Computed values

We ran PBEsol on Cs2SrF4 in Cmce and found that its volume is 23.4 Å³ per atom.
When Ni2Be12C3 in I4/mmm (treated as non-magnetic) is calculated with r2SCAN, the shear modulus is 173 GPa and the Young's modulus is 394 GPa.
We ran r²SCAN+U+rVV10 on K2MnCl3 in C2/m and found that its formation energy is -1.72 eV per atom.
When CoF4 in C2/c is calculated with r²SCAN+U, the density is 3.89 g/cm³ and the energy above competing phases is 33 meV/atom.
When Mn3Fe2Se6 in C222 is calculated with r2SCAN, the largest atomic moment is 4.11 μB, the magnetisation is 0.22 T and the lead of parallel spins over the best other order is -310 meV per magnetic atom.
When K4Ag5O10 in P2/m is calculated with r2SCAN, the formation energy is -0.63 eV per atom.
We ran r²SCAN+rVV10 on Hg2Cl in I4/mmm and found that its volume is 26.6 Å³ per atom.
We ran r2SCAN on CeSn4As5 in R-3m (remark: the magnetic order is undecided) and found that its largest atomic moment is 0.96 μB, its magnetisation is 0.05 T, its size of the spin polarisation at Fermi level is 30 % and its lead of parallel spins over the best other order is 1 meV per magnetic atom.
We ran HSE06 on Tl2HgGeTe4 in I-42m and found that its bulk modulus in HSE06 is 21 GPa, its shear modulus in HSE06 is 9 GPa and its Young's modulus in HSE06 is 24 GPa.
We ran r2SCAN on Ag3F in R-3m (treated as non-magnetic) and found that its formation energy is -0.63 eV per atom.
When NaPrTiO4 in P4/nmm is calculated with r2SCAN, the formation energy is -3.22 eV per atom.
We ran r2SCAN on α-Eu2GeS4 and found that its density is 4.65 g/cm³, its energy above competing phases is 48 meV/atom and its cohesive energy is 4.41 eV/atom. In the lab, Eu2GeS4 (P21) shows a density of 4.889 g/cm³ (α, monoclinic, 298 K, calculated from X-ray cell).